First-principles data

LaCu₂O₄ in I4₁/a, neutral Cu vacancy, 28-atom supercell, elemental reference states; MACE-MPA-0 (machine-learned potential); energy of formation 2.6 eV
SrAu₂In in P6₃/mmc, neutral In antisite on the Au site, 32-atom supercell, elemental reference states; DFT-r2SCAN; energy of formation 0.4 eV
ZrTi₄NbN₆ in P3m1, neutral Ti vacancy (site 3 of 4), 48-atom supercell, elemental reference states; PET-OMat-S (machine-learned potential) (remark: doubtful: the cells may differ in a second way, such as a distortion that only some of them made, so their differences needn't come from the stated change); energy of formation 3.2 eV
LaCo2BP in I4mm, neutral P vacancy, 25-atom cell, from the pure elements; SevenNet-0 (machine-learned potential); energy of formation 3.6 eV
Pb2AsI in R3m, neutral I vacancy, 28-atom cell, from the pure elements; PET-MAD-S 1.6 (machine-learned potential); energy of formation 2.2 eV
MgAu₂Sn in P4/mmm, neutral Mg antisite on the Sn site, 32-atom supercell, elemental reference states; DFT-HSE06 (remark: doubtful: it includes the strain energy of another functional's geometry); energy of formation -0.9 eV
Na₂BiInSe₄ in P2/m, neutral Na antisite on the In site, 32-atom supercell, elemental reference states; r2SCAN+D3(BJ); energy of formation 1.0 eV
Ga₃Al₂B₃P₈ in P222, neutral B antisite on the Al site, 32-atom supercell, elemental reference states; MACE-MPA-0 (machine-learned potential); energy of formation 1.0 eV
Y₂MnNiO₆ in C2/m, neutral Y vacancy, 40-atom supercell, elemental reference states; r2SCAN+rVV10; energy of formation 11.3 eV
MgCd₂Zn₅O₈ in Pm, neutral Cd vacancy (site 1 of 2), 32-atom supercell, elemental reference states; DFT-r2SCAN; energy of formation 5.0 eV
La₂Zn₃InAl₄ in P4̄m2, neutral In antisite on the La site, 30-atom supercell, elemental reference states; DFT-PBEsol; energy of formation 3.3 eV
NpB6 in P4/mmm, neutral B vacancy (site 1 of 2), 28-atom cell, B-rich; DFT-PBEsol; energy of formation 2.1 eV